Computed values

r²SCAN+rVV10 predicts that MnP-type PdGe (Pnma) has an electronic density of states near the Fermi level (within about 0.4 eV) of 0.274 states/eV per atom.
r²SCAN predicts that a neutral Zr vacancy in a sheet of YZrCl2 (36-atom cell) has an electronic density of states near the Fermi level (within about 0.4 eV) of 0.625 states/eV per atom.
r²SCAN+D3(BJ) gives N$_\text{i}^{0}$ in face-centered cubic Mg (calculated in a cell of 27 atoms) an electronic density of states near the Fermi level (within about 0.4 eV) of 0.421 states/eV per atom.
GGA-PBE gives Co2 Cu1 (P$\bar{3}$m1) an electronic density of states near the Fermi level (within about 0.4 eV) of 0.864 states/eV per atom, an electron spin polarization in an energy window around E$_F$ of -58.64 % and a largest local spin magnetic moment μ$_{spin}$ of 1.678 μ_B.